First-principles data

* an isolated pair of neutral Kr and La atoms, lowest electronic state found, relative to the separate atoms: scalar-relativistic ωB97M-V (remark: not checked against measurements) interatomic potential energy U(r) at r = 0.35 Å 7930.1 eV, interatomic potential energy U(r) at r = 0.4 Å 5420.7 eV, interatomic potential energy U(r) at r = 0.45 Å 3851.3 eV, interatomic potential energy U(r) at r = 0.5 Å 2839.7 eV, interatomic potential energy U(r) at r = 0.6 Å 1648.5 eV, interatomic potential energy U(r) at r = 0.7 Å 976.7 eV